Task: estimate the r²SCAN result for K2HfO3 (space group P63/mcm).
Answer: calculated density 5.60 g/cm3, energy above the convex hull of competing phases -29 meV/atom and cohesive energy of the solid 5.50 eV/atom

Q: What does r²SCAN give for Zr3SiC (space group Cmcm)?
A: The calculated density is 6.04 g/cm3, the energy above the convex hull of competing phases is 29 meV/atom, the cohesive energy of the solid is 6.75 eV/atom and the density of states at the Fermi level is 0.52 per eV per atom.